First-principles data

Vacancy-mediated scandium diffusion in IrO$_{2}$ [P4$_{2}$/mnm] (on the Ir sublattice, in a pair with one Ir vacancy) was studied in RPBE on r²SCAN geometries (remark: the same calculation in r2SCAN missed its lab check), where its activation energy for diffusion with a frozen-in vacancy concentration equals 4.00 eV. Within optB86b-vdW on r²SCAN geometries, vacancy-mediated titanium diffusion in Ni$_{2}$Si [Pnma] (replacing nickel, paired with a nickel vacancy, b the shortest and c the longest axis) (remark: the same calculation in r2SCAN missed its lab check) is found to have an activation energy for diffusion with a frozen-in vacancy concentration of 1.41 eV. Vacancy-mediated beryllium diffusion in CNb [Fm$\bar{3}$m] (on the C sublattice, in a pair with one C vacancy) was studied in RPBE on r²SCAN geometries (remark: the same calculation in r2SCAN missed its lab check; the ideal crystal is unstable in this method; sensitive to the numerical settings), where its activation energy for diffusion with a frozen-in vacancy concentration equals 2.28 eV. Within PBEsol on r²SCAN geometries, vacancy-mediated beryllium diffusion in MoP [P$\bar{6}$m2] (on the P sublattice, in a pair with one P vacancy) (remark: the same calculation in r2SCAN missed its lab check) is found to have an activation energy for diffusion with a frozen-in vacancy concentration of 2.11 eV. Vacancy-mediated vanadium diffusion in AlRh [Pm$\bar{3}$m] (on the Rh sublattice, in a pair with one Rh vacancy) was studied in DFT (r2SCAN) (remark: this method missed its lab check; an upper bound), where its activation energy for diffusion with a frozen-in vacancy concentration equals 3.55 eV. Within optB86b-vdW on r²SCAN geometries, vacancy-mediated yttrium diffusion in Al$_{3}$Ni$_{2}$ [P$\bar{3}$m1] (on the Ni sublattice, in a pair with one Ni vacancy) (remark: the same calculation in r2SCAN missed its lab check) is found to have an activation energy for diffusion with a frozen-in vacancy concentration of 1.65 eV. Ti migration by the vacancy mechanism in RuAl [Pm-3m] (starting from Ti on Ru's site and a vacancy of Ru, whose lowest pair has Ti moved to Al's site) was studied in RPBE on r²SCAN geometries (remark: the same calculation in r2SCAN missed its lab check; an upper bound), where its activation energy for diffusion with a frozen-in vacancy concentration equals 1.90 eV. Vacancy-mediated hafnium diffusion in CMo [P$\bar{6}$m2] (on the Mo sublattice, in a pair with one Mo vacancy) was studied in RPBE on r²SCAN geometries (remark: the same calculation in r2SCAN missed its lab check), where its activation energy for diffusion with a frozen-in vacancy concentration equals 2.51 eV. Within PBEsol on r²SCAN geometries, Y migration by the vacancy mechanism in RhSi [Pnma] (on Rh's site, paired with a vacancy of Rh, axes b < a < c) (remark: the same calculation in r2SCAN missed its lab check; may not be converged with the cell's size; an upper bound) is found to have an activation energy for diffusion with a frozen-in vacancy concentration of 1.06 eV. Within PBEsol on r²SCAN geometries, vacancy-mediated gallium diffusion in AlN$_{2}$Ti [I4$_{1}$/amd] (ordered alloy, substitutional on the N site, paired with a N vacancy) (remark: the same calculation in r2SCAN missed its lab check) is found to have an activation energy for diffusion with a frozen-in vacancy concentration of 2.61 eV. Vacancy-mediated sodium diffusion in Al$_{2}$Au [Fm$\bar{3}$m] (on the Al sublattice, in a pair with one Al vacancy) was studied in optB86b-vdW on r²SCAN geometries (remark: the same calculation in r2SCAN missed its lab check), where its activation energy for diffusion with a frozen-in vacancy concentration equals 0.70 eV. Vacancy-mediated cadmium diffusion in MoN [Pnma] (on the Mo site, paired with a V_Mo, axes b < c < a) was studied in RPBE on r²SCAN geometries (remark: the same calculation in r2SCAN missed its lab check; the perfect host can distort, which makes this less sure; a structure wasn't relaxed in its final electronic state), where its activation energy for diffusion with a frozen-in vacancy concentration equals 2.32 eV. Vacancy-mediated cadmium diffusion in IrSi [Pnma] (replacing silicon, paired with a silicon vacancy, b the shortest and c the longest axis) was studied in DFT (r2SCAN) (remark: this method missed its lab check; an upper bound), where its activation energy for diffusion with a frozen-in vacancy concentration equals 0.93 eV. Within optB86b-vdW on r²SCAN geometries, vacancy-mediated osmium diffusion in CTa [Fm$\bar{3}$m] (on the C sublattice, in a pair with one C vacancy) (remark: the same calculation in r2SCAN missed its lab check) is found to have an activation energy for diffusion with a frozen-in vacancy concentration of 2.53 eV. Vacancy-mediated platinum diffusion in Si$_{2}$Ti [Cmcm] (on the Ti site, paired with a V_Ti, axes a < c < b) was studied in DFT (r2SCAN) (remark: this method missed its lab check), where its activation energy for diffusion with a frozen-in vacancy concentration equals 3.77 eV. Within optB86b-vdW on r²SCAN geometries, vacancy-mediated rhodium diffusion in RuTi [Pm$\bar{3}$m] (starting from Rh_Ti + V_Ti, lowest-energy pair with Rh moved to the Ru site) (remark: the same calculation in r2SCAN missed its lab check; an upper bound) is found to have an activation energy for diffusion with a frozen-in vacancy concentration of 2.59 eV. Within optB86b-vdW on r²SCAN geometries, Ir migration by the vacancy mechanism in Pd2Si [P-62m] (on Pd's site, paired with a vacancy of Pd) (remark: the same calculation in r2SCAN missed its lab check) is found to have an activation energy for diffusion with a frozen-in vacancy concentration of 1.24 eV. Within DFT (r2SCAN), vacancy-mediated silver diffusion in AlCTa$_{2}$ [P6$_{3}$/mmc] (on the Al sublattice, in a pair with one Al vacancy) (remark: this method missed its lab check) is found to have an activation energy for diffusion with a frozen-in vacancy concentration of 0.80 eV. Within PBEsol on r²SCAN geometries, vacancy-mediated lanthanum diffusion in CNTi$_{2}$ [I4$_{1}$/amd] (ordered alloy, substitutional on the Ti site, paired with a Ti vacancy) (remark: the same calculation in r2SCAN missed its lab check) is found to have an activation energy for diffusion with a frozen-in vacancy concentration of 3.89 eV. Within DFT (r2SCAN), vacancy-mediated gallium diffusion in CTi [Fm$\bar{3}$m] (on the C sublattice, in a pair with one C vacancy) (remark: this method missed its lab check) is found to have an activation energy for diffusion with a frozen-in vacancy concentration of 2.61 eV. Vacancy-mediated platinum diffusion in B$_{2}$Zr [P6/mmm] (on the Zr sublattice, in a pair with one Zr vacancy) was studied in DFT (r2SCAN) (remark: this method missed its lab check; may not be converged with the cell's size; an upper bound), where its activation energy for diffusion with a frozen-in vacancy concentration equals 4.00 eV. Vacancy-mediated germanium diffusion in AlSc [Pm$\bar{3}$m] (starting from Ge_Sc + V_Sc, lowest-energy pair with Ge moved to the Al site) was studied in DFT (r2SCAN) (remark: this method missed its lab check; an upper bound), where its activation energy for diffusion with a frozen-in vacancy concentration equals 0.71 eV. Within PBEsol on r²SCAN geometries, vacancy-mediated zinc diffusion in AlCTi$_{2}$ [P6$_{3}$/mmc] (on the Al sublattice, in a pair with one Al vacancy) (remark: the same calculation in r2SCAN missed its lab check) is found to have an activation energy for diffusion with a frozen-in vacancy concentration of 0.80 eV. Within RPBE on r²SCAN geometries, V migration by the vacancy mechanism in Ti5Si3 [P63/mcm] (on Ti's site, paired with a vacancy of Ti) (remark: the same calculation in r2SCAN missed its lab check) is found to have an activation energy for diffusion with a frozen-in vacancy concentration of 2.86 eV. Rh migration by the vacancy mechanism in RuSi [Pm-3m] (on Si's site, paired with a vacancy of Si) was studied in optB86b-vdW on r²SCAN geometries (remark: the same calculation in r2SCAN missed its lab check; an upper bound), where its activation energy for diffusion with a frozen-in vacancy concentration equals 1.92 eV. Rh migration by the vacancy mechanism in TiAl3 [I4/mmm] (starting from Rh on Al's site and a vacancy of Al, whose lowest pair has Rh moved to Ti's site) was studied in PBEsol on r²SCAN geometries (remark: the same calculation in r2SCAN missed its lab check), where its activation energy for diffusion with a frozen-in vacancy concentration equals 0.83 eV. Vacancy-mediated lithium diffusion in Al$_{3}$Ru$_{2}$ [I4/mmm] (on the Ru sublattice, in a pair with one Ru vacancy) was studied in DFT (r2SCAN) (remark: this method missed its lab check; an upper bound), where its activation energy for diffusion with a frozen-in vacancy concentration equals 2.90 eV. Vacancy-mediated sodium diffusion in Al$_{2}$Pt [Fm$\bar{3}$m] (on the Al sublattice, in a pair with one Al vacancy) was studied in RPBE on r²SCAN geometries (remark: the same calculation in r2SCAN missed its lab check), where its activation energy for diffusion with a frozen-in vacancy concentration equals 0.52 eV. Within optB86b-vdW on r²SCAN geometries, Zr migration by the vacancy mechanism in NbAl3 [I4/mmm] (on Al's site, paired with a vacancy of Al) (remark: the same calculation in r2SCAN missed its lab check) is found to have an activation energy for diffusion with a frozen-in vacancy concentration of 1.13 eV. Mo migration by the vacancy mechanism in TiSi [Pnma] (on Ti's site, paired with a vacancy of Ti, axes b < c < a) was studied in optB86b-vdW on r²SCAN geometries (remark: the same calculation in r2SCAN missed its lab check), where its activation energy for diffusion with a frozen-in vacancy concentration equals 3.49 eV. Within DFT (r2SCAN), vacancy-mediated indium diffusion in AlCV$_{2}$ [P6$_{3}$/mmc] (on the Al sublattice, in a pair with one Al vacancy) (remark: this method missed its lab check) is found to have an activation energy for diffusion with a frozen-in vacancy concentration of 0.64 eV. Cd migration by the vacancy mechanism in ZrC [Fm-3m] (on C's site, paired with a vacancy of C) was studied in DFT (r2SCAN) (remark: this method missed its lab check), where its activation energy for diffusion with a frozen-in vacancy concentration equals 3.27 eV.